{"compound": "rhombohedral AlScO₃", "space_group": "R3c", "system": "V_Al (q = 0), supercell size: 40 atoms", "method": "GGA-PBE", "calculated widest gap near the Fermi level [eV]": 4.327, "calculated gap between filled and empty levels [eV]": 0.056}
{"compound": "rhombohedral InBP₂", "space_group": "R3m", "system": "P_B (q = 0), supercell size: 28 atoms", "method": "GGA-PBEsol", "mean outward shift of the defect site's first shell of neighbours [Å]": 0.286, "largest shift of a host atom [Å]": 0.415}
{"compound": "KBiO3", "space_group": "R-3c", "method": "GGA-PBEsol", "remark": "doubtful: the gap is so narrow that the bands may be crossed or inverted", "calculated smallest direct gap [eV]": 0.112}
{"compound": "monoclinic ordered Cd₀.₆Zn₀.₃Hg₀.₁Se₀.₂Te₀.₈", "space_group": "C2", "method": "SevenNet-0 (machine-learned potential)", "transverse speed of sound in a polycrystal [km/s]": 1.360, "elastic Debye temperature [K]": 142.4}
{"compound": "trigonal SnGe₃Si₈", "space_group": "P3m1", "system": "P_Si (site 4 of 8), substitution level 1/24", "method": "HSE06", "net spin moment of the cell [μB]": 1, "largest spin moment on one atom [μB]": 0.055}
{"compound": "monoclinic GaIn₂Se₂S", "space_group": "Cm", "system": "nanosheet, layer count 1", "method": "HSE06@PBE", "electron affinity [eV]": 4.16}
{"compound": "rhombohedral Ba₂P", "space_group": "R-3m", "system": "(10-11) surface, t_film = 15.6 Å", "method": "GGA-PBEsol", "density of states within about 0.2 eV of the Fermi level [states/eV per atom]": 0.591}
{"compound": "hafnon (HfSiO₄)", "system": "(110) surface, t_film = 9.3 Å", "method": "LDA", "ionization energy [eV]": 8.13}